DFT results

When interstitial Fe (Feᵢ) in GaN (charge +2, spin 2, about Cs symmetry, nucleus: Ga with 4 N at 1.93 to 1.99 Å, 3.91 Å from the atom with the most spin) is calculated with r²SCAN on HSE06 geometries, the quadrupole coupling eQVzz/h of ⁶⁹Ga is 19.0 MHz and the net spin on the atom (in its Voronoi cell) is 0.017 electrons.